Calculated properties

YbCd2Sb2 [P-3m1], neutral He interstitial (He_i), 30-atom supercell / DFT (r2SCAN) / largest shift of a host atom 0.042 Å
Cs2LiPO4 [Cmc2_1], Na incorporated on the Li sublattice (Na_Li), 1 of 4 replaced / AM05 (remark: doubtful: it includes the strain energy of another functional's geometry) / substitution energy 0.88 eV
Ag3SiTe4 [I-42m], Al substituting for Si, 1 in 5 / hybrid DFT (HSE06) / substitution energy -0.56 eV
Tl2PdClBr3 [Amm2] / DFT (PBEsol) (remark: without LO-TO splitting) / top optical phonon 307 cm-1